Calculated properties

## I4/mcm TiSb2(110) on R-3m MoB2(01-12)
r²SCAN+rVV10 results
work of separation (WoS): 2.69 J/m²
d_min (film–substrate): 2.23 Å
Φ(TiSb2) − Φ(MoB2): 0.55 eV